Computed values

According to r2SCAN+D4, monoclinic InGaAs2 (#8) has a cell volume per atom of 25 Å^3/atom.